Calculated properties

* bare TiN(100), reaction HfCl4 → HfCl3* + Cl* at a full inhibitor layer of aniline (bound by aniline → C6H6N* + ½ H2; 4.5 per nm²), 1.78 nm² cell, gas at 10 Pa: transition-state theory on optB88-vdW//r²SCAN+rVV10 (remark: not checked against measurements; from a constrained structure, not a true saddle; other bonds change too; the inhibitors move aside, over an unknown barrier; with estimated vibrations) log10 of the net rate per site in s⁻¹ at 150 °C, ignoring competing reactions -14.9, log10 of the net rate per site in s⁻¹ at 250 °C, ignoring competing reactions -12.3, log10 of the net rate per site in s⁻¹ at 350 °C, ignoring competing reactions -10.4
* a-HfO2 (6.7 OH/nm²), reaction MoCl5 → MoCl4* + Cl*, 1.19 nm² cell, gas at 10 Pa: transition-state theory on rev-vdW-DF2//r²SCAN+rVV10 (remark: this method missed its lab check on sticking probabilities; includes a rearrangement of the surface; one patch of a glass that a learned potential made; other bonds change too) log10 of the net rate per site in s⁻¹ at 150 °C, ignoring competing reactions 4.2, log10 of the net rate per site in s⁻¹ at 250 °C, ignoring competing reactions 4.1, log10 of the net rate per site in s⁻¹ at 350 °C, ignoring competing reactions 4.1, log10 of the net rate per site in s⁻¹ at 450 °C, ignoring competing reactions 3.9